First-principles data

(CH3)2NNH2 on Mo(110) with 1.8 preadsorbed CH2CHCHCH2 per nm², surface cell area 1.12 nm² | rev-vdW-DF2 | d_min(N–Mo), adsorbate N to surface Mo: 2.29 Å | intra-adsorbate C–N bond length: 1.48 Å | adsorbate N–N bond length: 1.47 Å